Computed values

TaSn2PtTe8 in P3m1 | DFT-HSE06 | theoretical band gap 0.00 eV
ordered Hf0.5Zr0.5N in No. 187, started as P3m1 | PET-MAD-S 1.6 (machine-learned potential) | relative total energy (P-6m2 phase taken as zero) 0.00 meV/atom
Ga1 Ni3 in No. 139, +0.75% uniaxial strain along [110] | DFT-r2SCAN | mean ε_trans -0.285 %
Cd5 Sc4 Ti1 in No. 123, +1% biaxial strain in the (110) plane | PBEsol+DMFT | largest persistent d-electron local moment in the paramagnet 0.802 μ_B | largest instantaneous d-electron local moment 1.914 μ_B | QP mass enhancement 1.217
In1 P1 S1 in No. 12 | r²SCAN+D3(BJ) | formation energy -0.38 eV/atom
HfTi3Si2C6 in P3m1, +0.8% uniaxial strain along [11-20] | DFT-HSE06 | theoretical minimum direct energy gap 1.465 eV
Be2HgZnS4 in Cm | DFT-PBEsol | cell volume per atom 18.0 Å³/atom
B4 Co2 Ta1 in No. 71 | SevenNet-0 (machine-learned potential) | bulk modulus K 271 GPa